DFT results

When an O atom (bonded to 4 Zn; 3.62 Å from the defect) at an O vacancy holding two H (charge +2; as one H on metal and a hydroxyl; the missing O was bonded to 2 Ga and 1 Zn; nearest metals Ga at 1.8 Å, Zn at 1.9 Å, Ga at 2.0 Å, Ga at 3.2 Å and Ga at 3.4 Å) in amorphous In-Ga-Zn oxide (In:Ga:Zn = 1:1:4) is calculated with HSE06 on r²SCAN geometries (remark: such values missed their lab check; a learned potential made the glass), the ¹⁷O quadrupolar coupling constant C_Q is 2.80 MHz. When rock salt AlN with Dy on 8.33% of the cation sites (stress-free, one quasi-random Al44Dy4N48 cell) is calculated with r2SCAN meta-GGA (remark: not checked against measurements), the lattice parameter a is 4.142 Å. We ran r²SCAN+rVV10 on SiH2(NEt2)2 adsorbed on Si(100)-(2×1), with one H on each dimer atom (molecular adsorbate, areal density 0.42 nm⁻²) (remark: not checked against measurements) and found that its ΔE_ads (negative means binding) is -0.57 eV. When an isolated neutral N–Ni atom pair (energies in the center-of-mass system, collision at zero impact parameter, lowest state found) is calculated with scalar-relativistic LDA (remark: not checked against measurements), the minimum interatomic separation R_min in a collision at 1000 eV is 0.3638 Å and the minimum interatomic separation R_min in a collision at 3000 eV is 0.2259 Å. We ran rev-vdW-DF2 with HSE06 band edges on N on C's site in 4H-SiC [P63mc] (on the 2b site with 4 Si neighbours at a mean 1.88 Å, with the pure elements as reservoirs) (remark: not checked against measurements) and found that its formation energy (E_F = E_g/2) is -1.26 eV and its equilibrium charge state for a mid-gap Fermi level is 1 e. We ran scalar-relativistic PBE0 on an isolated neutral Co–Hg atom pair (energies in the center-of-mass system, collision at zero impact parameter, lowest state found) (remark: not checked against measurements) and found that its minimum interatomic separation R_min in a collision at 1000 eV is 0.658 Å and its minimum interatomic separation R_min in a collision at 3000 eV is 0.4811 Å. We ran RPBE + harmonic transition-state theory on rescaled rev-vdW-DF2 geometries and vibrations on near-surface B diffusion into the Si-terminated TaSi2(10-12) slab (from the most stable adsorbed state of B to its most stable absorbed state at depth ≤ 2.15 Å, at 1.0 atoms/nm²) (remark: not checked against measurements) and found that its log₁₀[k(200 °C)/s⁻¹] is -0.3, its log₁₀[k(300 °C)/s⁻¹] is 2.0 and its log₁₀[k(400 °C)/s⁻¹] is 3.7. We ran scalar-relativistic PBE0 on an isolated neutral Kr–Pd atom pair (lowest-energy state found, separate α and β spatial orbitals) (remark: unlike r2SCAN's) and found that its twice the total spin projection (2S_z) at 0.4 Å is 2. When an isolated neutral Cd–I atom pair (classical trajectories on the repulsive branch of the lowest potential curve found, at the stated c.m. energy) is calculated with scalar-relativistic CCSD(T) (remark: not checked against measurements; less sure, as one determinant describes the pair poorly), the σ_MT(E = 300 eV) is 3.63 Å². We ran B2GP-PLYP-D3(BJ)//ωB97X-D3(BJ) on the gas-phase dissociative electron attachment e⁻ + SnH3Ph → SnH2Ph⁻ + H (remark: not checked against measurements) and found that its 0 K thermochemical threshold energy is 1.13 eV. We ran ωB97X-D3(BJ) on the gas-phase oxidative addition Ru(CO)3 + CH3CH2I → Ru(C2H5)I(CO)3 and found that its Hirshfeld stockholder charge of the first reactant's ruthenium atom is 0.20 e, its length of the reacting C–I bond in the second reactant is 2.13 Å, its Mayer bond order of the reacting C-I bond in the second reactant is 1.03 and its q_Hirshfeld(C) at the reaction site in reactant 2 is -0.08 e. We ran r²SCAN+rVV10//rev-vdW-DF2 on an adlayer of BH on Mo(110) (1.12 nm² cell) and found that its adlayer formation energy per adsorbate at 22.3/nm², with gaseous BH3 and H2 as reference states is -1.57 eV. When the reaction IrCp(CO)2* + O* → Ir(CO)2* + cyclo[CH(O)CHCHCHCH]* on Ir(211) is calculated with harmonic transition-state theory on rev-vdW-DF2 (remark: this method missed its lab check on barriers; a much lower path may exist; only an estimate, as no saddle converged), the log10(k_rev/s⁻¹) at 300 °C, per site at unit coverages is -7.7. We ran r²SCAN+rVV10 on the Rh(001)/P4mm-BaTiO3(001)/Rh(001) junction in short circuit (16 cation planes thick, ending in TiO2 below and BaO above, fcc Rh strained to fit the film, abrupt single-domain model, polarized toward the top interface, reached by spontaneous reversal from the opposite polarity, planes counted from the interface that the polarization points away from) (remark: not checked against measurements) and found that its average Bader charge of the cations in cation plane 13 is 2.28 e, its average Bader charge of the cations in cation plane 14 is 1.57 e, its average Bader charge of the cations in cation plane 15 is 2.27 e and its average Bader charge of the cations in cation plane 16 is 1.52 e. When the reaction Ru(tmm)(CO)3 → Ru(tmm)(CO)2* + CO (Ru(tmm)(CO)3 = tricarbonyl(trimethylenemethane)ruthenium) at a full inhibitor layer of butanoic acid (bound by nPrCOOH + OH* → C4H7O2* + H2O; 0.7 per nm²) on methyl-terminated amorphous SiO2 with residual OH (2.8 Si-CH3 and 1.4 OH per nm²), a model of SiOCH (supercell area 1.45 nm², p_gas = 10 Pa) is calculated with transition-state theory on r²SCAN+rVV10 (remark: not checked against measurements; one patch of a glass that a learned potential made; the slab may have a lower form; with estimated vibrations), the E_a,des of the gaseous product at 250 °C (Arrhenius) is 0.16 eV, the log10 of the attempt frequency for desorption of the volatile product in s⁻¹ at 250 °C is 14.0 and the log10 of the desorption rate constant of the gaseous product in s⁻¹ at 250 °C is 12.4. We ran ωB97M-V//ωB97X-D3(BJ) on gaseous Nb(NtBu)(NEt2)2⁻ (anion of: (tert-butylimido)bis(diethylamido)niobium) and found that its ground-state spin multiplicity (2S + 1) is 1.